- C_O with an additional H near the a-SiO2/a-InGaZnO4 interface, model 2, within non-crystalline InGaZnO4, 3.7 Å from interface no. 1: r2SCAN (remark: one site in one model; one charge is only metastable; the glass itself may hold the carrier; the passivant doesn't stay bonded at the defect; includes a wider rearrangement of the stack; an unsure charge correction; its depth differs with its charge; the same calculation in HSE06 missed its lab check) (+7/+5) charge transition level above the a-InGaZnO4 VBM 1.96 eV, (+7/-1) charge transition level above the a-InGaZnO4 VBM 1.67 eV, (+5/+3) charge transition level above the a-InGaZnO4 VBM 1.78 eV
- C_O near the a-HfO2/a-InGaZnO4 interface, within non-crystalline InGaZnO4, 3.1 Å from interface no. 1: HSE06 (remark: one site in one model; one charge is only metastable; includes a wider rearrangement of the stack; this method missed its lab check) (0/-1) charge transition level above the a-InGaZnO4 VBM 3.69 eV
- N_O near the a-Al2O3/a-InGaZnO4 interface, within non-crystalline InGaZnO4, 2.7 Å from interface no. 2: HISS (remark: one site in one model; the defect moves or rebonds away from this site; an unsure charge correction; the same calculation in HSE06 missed its lab check) (+5/+4) charge transition level above the a-InGaZnO4 VBM 1.63 eV